* Ag$_3$Cu$_4$ [R3], neutral vacant Ag site (Va$_{\mathrm{Ag}}$), supercell of 28 atoms: r2SCAN mean outward shift of the defect site's first shell of neighbours -0.060 Å, largest shift of a host atom 0.431 Å
* Co$_5$Se$_8$ [F$\bar{4}$3m], (001) slab, 14.5 Å thick film: PBEsol density of states within about 0.2 eV of the Fermi level 0.641 states/eV per atom
* Mg2ScWO6 [R3], Li substituting for Mg (site 2 of 2), 1 in 8: HSE06 (remark: doubtful: the cells may be in different spin or electronic states, so their differences needn't come from the stated change) density of states within about 0.4 eV of the Fermi level 0.309 states/eV per atom
* PdF$_4$, Co atom occupying a Pd lattice site (Co$_{\mathrm{Pd}}$) in a sheet, 1/4 substitution: r2SCAN (remark: doubtful: the moment doesn't fit the electron count, so bands are partly filled on this k-mesh) net spin moment of the cell 2.783 μB, largest spin moment on one atom 2.480 μB
* LiFeSn$_2$O$_6$ [C2/c]: rigid-ion Morse (force field) (remark: not the ground state) volume 12.1 Å³ per atom
* In$_4$Ga$_4$P$_3$As$_5$ [Pm], Bi atom occupying an As lattice site (Bi$_{\mathrm{As}}$) (site 3 of 5), 1/10 substitution: HSE06 computed widest gap near the Fermi level 0.666 eV, computed gap between filled and empty levels 0.666 eV
* MnFe$_6$Pt$_2$Ni [P4mm]: PBEsol (remark: doubtful) density of states within about 0.4 eV of the Fermi level 1.034 states/eV per atom, spin polarisation near the Fermi level -22.14 %, largest spin moment on one atom 2.862 μB
* Nb$_4$AlGeC$_2$ [P$\bar{6}$m2]: PBEsol bulk modulus 193 GPa